Compound & Case & Method & Remark & Computed mean energy of the lowest impurity band in the gap (above the valence band edge) [eV] & Computed bottom of the lowest impurity band in the gap (above the valence band edge) [eV] & Computed top of the lowest impurity band in the gap (above the valence band edge) [eV] & Filling of the lowest impurity band in the gap [%] & Share on Sn of the lowest impurity band in the gap [%] & Share on Sn's neighbors of the lowest impurity band in the gap [%] \\
\hline
3C-SiC (F-43m) with Sn on 3.7% of the C sites (1.8×10²¹ cm⁻³) & periodic array of neutral dopants, at the undoped r2SCAN lattice, no spin-orbit coupling & TASK on r²SCAN geometries & not checked against measurements; the valence band edge is ill-defined & 0.41 & -0.14 & 1.58 & 100 & 36 & 23 \\
4H-SiC (P63mc) with Sn on 6.25% of the C sites (3.0×10²¹ cm⁻³) & periodic array of neutral dopants, site beside 4 Si (hexagonal), at the undoped r2SCAN lattice, site symmetry 3m, no spin-orbit coupling & LAK on r²SCAN geometries & not checked against measurements; another form is close in energy, and other methods may prefer it; the doped cell is a semimetal & 0.07 & -0.43 & 0.50 & 100 & 19 & 23 \\